amorphous Al$_2$O$_3$ with 7.2 OH groups/nm², C atom (bonded to H, O and 2 C; one of 4 alike) of intact adsorbed Ti(OiPr)4, θ = 0.45 nm⁻² by r2SCAN+rVV10 (remark: one small patch, and a learned potential made the glass; the surface is metastable, as it has a lower form; a bond of the surface opens) => bond length C-H 1.10 Å, bond length C-O 1.44 Å, bond length C-C 1.52 Å, height above the adsorbate-free surface's top heavy atom 0.5 Å